First-principles data

rev-vdW-DF2 run on ZrSHCl [R3m] finished: volume = 16.8 A^3/atom
r2SCAN run on Co3NiSe8 [C2/m, No. 12] finished: computed band gap E_g = 0.00 eV
r2SCAN+rVV10 run on γ-GaSe [R3m, No. 160], Ru_{Se} (site 2 of 2), substituted fraction x = 1/14 finished: energy of substitution = 4.50 eV
PET-OMat-S (machine-learned potential) run on IrRhCo2 [I-4m2, No. 119], (100) face, 7.2 Å slab finished: surface energy σ = 2.54 J m-2
PET-OMat-S (machine-learned potential) run on TaFe4Al3 [P4/mmm, No. 123], (110) face, 8.3 Å slab finished: surface energy σ = 2.03 J m-2
r2SCAN run on La8Sn5P [I-4, No. 82] finished: near-Fermi-level density of states (DOS, window half-width ≈ 0.4 eV) = 0.659 states/eV per atom
r2SCAN-L run on Mg2Ga [P-62m, No. 189], Al_{Mg} (next to 6 Ga and 6 Mg), substituted fraction x = 1/24 finished: near-Fermi-level density of states (DOS, window half-width ≈ 0.4 eV) = 0.413 states/eV per atom
PBEsol run on BaPd2Sb2 [P4/nmm], As substituting for Sb (4-fold site), 1 in 12 (remark: doubtful: it relaxed to a cell whose proportions differ from the given one's by over 8%) finished: energy of substitution = 0.09 eV
r2SCAN+SOC run on CaRhAsF [P4/nmm, No. 129], V_{F}[0], 32-site supercell, all Δμ = 0 relative to the elemental phases (remark: doubtful: it includes the strain energy of another functional's geometry) finished: E_form = 6.28 eV
r2SCAN+rVV10+SOC run on Pt8Sb [I4/mmm, No. 139], V_{Pt}[0] (next to 11 Pt and 1 Sb), 27-atom supercell, Sb-rich conditions (remark: doubtful: it includes the strain energy of another functional's geometry) finished: E_form = 0.98 eV
r2SCAN+D3(BJ)-ATM run on In3N2As [P3m1], Ge substituting for As (site 2 of 2), 1 in 6 (remark: doubtful: it includes the strain energy of another functional's geometry) finished: energy of substitution = 0.84 eV
PBEsol run on HgPbSn4TeSSe4 [Cmmm] finished: near-Fermi-level density of states (DOS, window half-width ≈ 0.4 eV) = 0.246 states/eV per atom
PBEsol run on famatinite-type Cu3AsSe4, Bi_{As}, substituted fraction x = 1/4 finished: near-Fermi-level density of states (DOS, window half-width ≈ 0.4 eV) = 0.448 states/eV per atom
rVV10 run on Hf3PtSe8 [P-3m1], neutral Hf vacancy (site 2 of 2), 36-atom cell finished: near-Fermi-level density of states (DOS, window half-width ≈ 0.4 eV) = 0.366 states/eV per atom
optB88-vdW run on V3Ir [Fm-3m, No. 225], (110) face, 4.2 Å slab finished: near-Fermi-level density of states (DOS, window half-width ≈ 0.2 eV) = 1.044 states/eV per atom
r2SCAN+rVV10 run on In2Ga4PAs5 [P3m1], Ge substituting for In (next to 1 As and 3 P), 1 in 8 (remark: doubtful) finished: total spin moment per cell = 0.361 μB, maximum spin magnetic moment on a single atom = 0.048 μB
HSE06 run on Ir3InAl2 [P4/mmm, No. 123], V_{Ir}[0] (8-fold site), 24-site supercell, all Δμ = 0 relative to the elemental phases (remark: doubtful: it includes the strain energy of another functional's geometry) finished: E_form = 2.14 eV
PBEsol run on Ta2O5 [Cmmm, No. 65], Se_{O} (site 3 of 3), substituted fraction x = 1/30 finished: energy of substitution = 4.68 eV
HSE06+D3 run on NbS2F2 [P-1, No. 2] finished: volume = 16.9 A^3/atom
PBEsol run on AgCl [R3m, No. 160], (11-20) face, 6.3 Å slab finished: electron affinity χ = 4.48 eV [experimental value: AgCl (Fm-3m): electron affinity = 3 eV]
r2SCAN run on WIr2Rh [Amm2, No. 38], V_{W}[0] (site 2 of 2), 32-site supercell, all Δμ = 0 relative to the elemental phases finished: E_form = 2.48 eV
WC run on Ni3AuBi8 [R-3, No. 148], (0001) face, 3.7 Å slab finished: vacuum work function = 3.82 eV
r2SCAN run on Sc4BiSb2 [I-42d, No. 122] finished: lattice parameter a = 8.772 angstrom, cell parameter along the c axis = 8.705 angstrom
r2SCAN run on Ga3N2As [P63mc, No. 186] finished: lattice parameter a = 3.435 angstrom, cell parameter along the c axis = 17.25 angstrom
SCAN+rVV10 run on NbMo4 [I4/m], (100) surface, 7.1 Å film (remark: doubtful: it includes the strain energy of another functional's geometry) finished: surface energy σ = 3.53 J m-2
rev-vdW-DF2 run on BaScAu [P4/nmm, No. 129], (100) face, 7.2 Å slab finished: computed band gap E_g = 0.00 eV
r2SCAN-L run on Nb2Pd9Bi [P4/mmm, No. 123], V_{Nb}[0], 24-atom host supercell finished: near-Fermi-level density of states (DOS, window half-width ≈ 0.4 eV) = 0.482 states/eV per atom
PET-OMAD-S (machine-learned potential) run on MgLaPd4In2 [R-3m], (11-20) surface, 11.3 Å film finished: surface energy σ = 1.04 J m-2
PBEsol+DMFT run on HfCo2BGe [I4mm] finished: largest paramagnetic-state d-shell local moment at long times = 0.112 μB, largest equal-time local magnetic moment of any d shell = 1.406 μB, quasiparticle mass enhancement 1/Z = 1.206
LDA run on Zr6MnIn2 [P-62m], neutral Zr vacancy (14-fold site), 27-atom cell, from the pure elements (remark: doubtful: it includes the strain energy of another functional's geometry) finished: E_form = 3.36 eV
r2SCAN run on Sr2PdO3 [Immm, No. 71], (001) face, 12.7 Å slab finished: surface energy σ = 0.73 J m-2
PBEsol run on Hf2Sb [I4/mmm], (001) surface, 9.4 Å film finished: near-Fermi-level density of states (DOS, window half-width ≈ 0.2 eV) = 1.427 states/eV per atom